Calculated properties

With r2SCAN ΔSCF on HSE06 geometries, we obtain for an O atom (bonded to 1 H at 1.00 Å and 3 Hf at 2.15 to 2.29 Å; bonded to the added H; 3.5 Å into the amorphous HfO2 from the interface) at an O vacancy with added H (charge +3; 2.7 Å into the amorphous HfO2 from the interface) in a stack of amorphous HfO2 on amorphous InGaZnO4 (remark: atoms' shifts narrowly missed their lab check; one small model of the interface; includes a wider rearrangement of the stack; atoms move off their sites; the passivant doesn't stay bonded at the defect) a core-level O 1s binding-energy shift (relative to the mean line inside the amorphous HfO2 without the defect) of 1.68 eV. With LAK ΔSCF on r2SCAN geometries, we obtain for an O atom (neighbours Zn at 1.91 Å (which has 4 O), Zn at 2.02 Å (5 O), In at 2.07 Å (3 O); 3.0 Å from the defect) at an O vacancy holding one H (charge -1; as H on metal; the missing O was bonded to 3 In and 1 Zn; nearest metals Zn at 1.8 Å, In at 1.9 Å, Zn at 2.0 Å, In at 2.8 Å and In at 3.7 Å) in amorphous In-Zn-O with In:Zn = 1:3 (remark: not checked against measurements; a learned potential made the glass; it may ionize in a larger cell; metals trap two of the electrons, and in HSE06 such forms are almost never as stable as charge +1; includes a lasting rearrangement of the glass; without the cell's charged background, about 0.2 eV higher per unit of positive charge) a core-level O 1s binding-energy shift (relative to its element's mean in the defect-free film) of -1.73 eV. Calculations on an O atom (bonded to C, and to W of the surface) of intact adsorbed benzaldehyde on clean W(110) surface (coverage 0.88 × 10¹⁴ cm⁻²) with PBEsol ΔSCF on r2SCAN+rVV10 geometries (remark: not checked against measurements) yield a core-level O 1s binding-energy shift (relative to O bonded to C in gaseous benzaldehyde, after adding the adsorbate-free surface's work function) of -1.36 eV. Calculations on an O atom (bonded to H and C) of intact adsorbed acetic acid on clean Pt(111) surface (coverage 0.94 × 10¹⁴ cm⁻²) with r2SCAN ΔSCF on r2SCAN+rVV10 geometries (remark: not checked against measurements) yield a core-level O 1s binding-energy shift (relative to O bonded to H and C in gaseous AcOH, after adding the adsorbate-free surface's work function) of -1.34 eV, an initial-state part of the O 1s shift (relative to O bonded to H and C in gaseous AcOH, after adding the adsorbate-free surface's work function) of 1.55 eV and a final-state (screening) part of the O 1s shift (relative to O bonded to H and C in gaseous AcOH, after adding the adsorbate-free surface's work function) of -2.89 eV. Calculations on the P-O pair (P_In–O_P) in cubic InP (F-43m) (charge +3, atom: O with 1 P at 1.52 Å, part of the defect) with PBEsol ΔSCF on r2SCAN geometries (remark: such values missed their lab check; one k-point can split like atoms by about 0.3 eV) yield a core-level O 1s binding-energy shift (relative to O on P's site at charge +1) of 0.59 eV. With PBEsol ΔSCF on r2SCAN+rVV10 geometries, we obtain for an O atom (bonded to H and O, and to Cu of the surface; one of 2 alike) of intact adsorbed H2O2 on clean Cu(100) surface (coverage 0.99 × 10¹⁴ cm⁻²) (remark: not checked against measurements; at best metastable, as a reacted form is lower) a core-level O 1s binding-energy shift (relative to O bonded to H and O in gaseous H2O2, after adding the adsorbate-free surface's work function) of -3.98 eV. Calculations on an O atom (bonded to 2 Si at 1.60 Å with an angle of 164°; 5.5 Å from the defect's centre; 3.6 Å into the amorphous SiO2 from the interface) at interstitial H (charge +1; 4.8 Å into the amorphous SiO2 from the interface) in a stack of SiO2/Si0.75Ge0.25(001) stack with the Si0.75Ge0.25 coherently strained to silicon with r2SCAN ΔSCF on HSE06 geometries (remark: atoms' shifts narrowly missed their lab check; one small model of the interface; the alloy is an ordered stand-in) yield a core-level O 1s binding-energy shift (relative to the same atom without the defect) of 0.53 eV. Calculations on the O atom (of those within 4 Å) whose 1s level changes most at an O vacancy holding one H (charge +1) in non-crystalline In–Ga–Zn oxide with [In]:[Ga]:[Zn] = 4:1:1 with r2SCAN ΔSCF (remark: not checked against measurements; a learned potential made the glass; without the cell's charged background, about 0.2 eV higher per unit of positive charge; some sites include a lasting rearrangement of the glass) yield a core-level O 1s binding-energy shift (relative to its element's mean in the defect-free film, mean over the 4 sites where it's bonded to 4 In) of 0.18 eV. With LAK ΔSCF on r2SCAN geometries, we obtain for an O atom (neighbours Ga at 1.90 Å (which has 4 O), Ga at 1.90 Å (4 O), Ga at 2.01 Å (5 O), Zn at 2.22 Å (5 O); 2.72 Å from the defect) at an O vacancy (charge +2; the missing O was bonded to 2 Ga and 1 Zn; nearest metals Zn at 2.4 Å, Ga at 2.5 Å, Ga at 2.8 Å, Ga at 2.9 Å and Zn at 3.3 Å) in amorphous Ga-Zn oxide (Ga:Zn = 2:1) (remark: not checked against measurements; a learned potential made the glass; without the cell's charged background, about 0.2 eV higher per unit of positive charge) a core-level O 1s binding-energy shift (relative to its element's mean in the defect-free film) of 0.59 eV. Calculations on an O atom (neighbours Ga at 1.88 Å (which has 4 O), Ga at 1.88 Å (4 O), Ga at 1.89 Å (4 O); 2.84 Å from the defect) at an O vacancy holding one H (charge +1; as H on metal; the missing O was bonded to 1 Ga and 3 Zn; nearest metals Zn at 2.0 Å, Zn at 2.0 Å, Ga at 2.1 Å, Zn at 2.1 Å and Ga at 3.2 Å) in amorphous Ga-Zn-O with Ga:Zn = 1:1 with LAK ΔSCF on r2SCAN geometries (remark: not checked against measurements; a learned potential made the glass; without the cell's charged background, about 0.2 eV higher per unit of positive charge) yield a core-level O 1s binding-energy shift (relative to its element's mean in the defect-free film) of 0.56 eV. Calculations on an O atom (bonded to 1 Si at 1.59 Å and 1 Hf at 1.99 Å with an angle of 141°; 4.6 Å from the defect's centre; 1.3 Å into the amorphous SiO2 from the interface) at an O vacancy (charge -1; spin moment 1 μB; 0.6 Å into the amorphous SiO2 from the interface) in a stack of m-HfO2(001)/a-SiO2 heterostructure with r2SCAN ΔSCF on HSE06 geometries (remark: atoms' shifts narrowly missed their lab check; one small model of the interface; the mean of any spin-split line) yield a core-level O 1s binding-energy shift (relative to the same atom without the defect) of -0.34 eV. With PBEsol ΔSCF on r2SCAN+rVV10 geometries, we obtain for an O atom (in CH3O; bonded to C, and to 3 Ru of the surface) of the adsorbed product of the step MeOH → OMe* + H* (MeOH dissociates at a bond to H) on (2×2)-O_hcp/Ru(0001) at θ_O = 0.25 (coverage 0.99 × 10¹⁴ cm⁻²) (remark: not checked against measurements; the product may have lower forms) a core-level O 1s binding-energy shift (relative to O bonded to H and C in gaseous MeOH, after adding the adsorbate-free surface's work function) of -2.22 eV.